Computed values

Within r2SCAN+rVV10, a free-standing (100) film of 6 cation layers cut from antipolar orthorhombic (Pbca) HfO2 (indexed on a 10.0 × 5.2 × 5.0 Å cell, with 1 H2O taken up on each face per 26 Å² cell) (remark: not checked against measurements; sensitive to the arrangement of H) is found to have an absolute vacuum-level difference between the two surfaces of 0.00 eV and an ionisation energy minus that of the adsorbate-free film (taken from the bulk valence band edge, mean of both sides) of -0.91 eV. Within r2SCAN on r2SCAN+rVV10 geometries, a free-standing (100) film of 6 cation layers cut from brookite (Pbca) TiO2 (indexed on a 9.2 × 5.4 × 5.1 Å cell, with 4 H2O taken up on each face per 28 Å² cell) (remark: not checked against measurements; some molecules are loosely bound and turn easily; sensitive to the arrangement of H) is found to have an absolute vacuum-level difference between the two surfaces of 0.01 eV. Within PBEsol on r2SCAN+rVV10 geometries, an unsupported (11-20) slab of corundum-type α-Al2O3 (space group R-3c) containing 6 cation layers (H2O adsorbed on both surfaces at 1 per 36 Å² each, indexed to lattice parameters 4.8, 4.8 and 13.0 Å) (remark: not checked against measurements; sensitive to the arrangement of H) is found to have an absolute vacuum-level difference between the two surfaces of 0.00 eV. a vacuum-separated ZrO2 (010) slab containing 6 cation planes and constructed from the antipolar orthorhombic structure (space group Pbca) (H2O adsorbed on both surfaces at 2 per 51 Å² each, indexed to lattice parameters 10.1, 5.3 and 5.1 Å) was studied in LDA on r2SCAN+rVV10 geometries (remark: not checked against measurements; sensitive to the arrangement of H), where its absolute vacuum-level difference between the two surfaces equals 0.00 eV. a free-standing (001) film of 6 cation layers cut from β (C2/m) Ga2O3 (indexed on a 12.2 × 3.0 × 5.8 Å cell, 2×1 cell, with 1 H2O taken up on each face per 37 Å² cell) was studied in LDA on r2SCAN+rVV10 geometries (remark: not checked against measurements; sensitive to the arrangement of H), where its absolute vacuum-level difference between the two surfaces equals 0.00 eV. a free-standing (101) film of 6 cation layers cut from rutile (P42/mnm) GeO2 (2×1 cell, with 1 H2O taken up on each face per 46 Å² cell) was studied in LDA on r2SCAN+rVV10 geometries (remark: not checked against measurements; sensitive to the arrangement of H), where its absolute vacuum-level difference between the two surfaces equals 0.00 eV. an unsupported 6-cation-layer Hf0.5Zr0.5O2 (100) slab cleaved from the monoclinic P21/c phase (Hf and Zr ordered in alternating planes, 2 × (O → NH) per face per 27 Å² surface cell) was studied in HSE06 on r2SCAN+rVV10 geometries (remark: not checked against measurements; sensitive to the arrangement of H), where its absolute vacuum-level difference between the two surfaces equals 0.00 eV and its ionisation energy minus that of the adsorbate-free film (taken from the bulk valence band edge, mean of both sides) equals -1.76 eV. a free-standing (01-11) film of 6 cation layers cut from hexagonal (P-3m1) La2O3 (indexed on a 3.9 × 3.9 × 6.1 Å cell, 2×1 cell, with 3 × (O replaced by NH) on each face per 55 Å² cell) was studied in PBEsol on r2SCAN+rVV10 geometries (remark: not checked against measurements; sensitive to the arrangement of H), where its absolute vacuum-level difference between the two surfaces equals 0.00 eV. a free-standing (101) film of 6 cation layers cut from rutile (P42/mnm) SnO2 (with 1 × (O replaced by NH) on each face per 27 Å² cell) was studied in r2SCAN+rVV10 (remark: not checked against measurements; sensitive to the arrangement of H), where its absolute vacuum-level difference between the two surfaces equals 0.00 eV and its ionisation energy minus that of the adsorbate-free film (taken from the bulk valence band edge, mean of both sides) equals -0.98 eV.